Calculated properties

## Si, germanium substitutional neighboring a nitrogen substitutional, charge 0, C3v symmetry
HSE06 at r²SCAN's lattice results
average distance between the defect N and its 3 neighbouring Si atoms in a supercell of 64 lattice sites sampled at a single k-point: 1.850 Å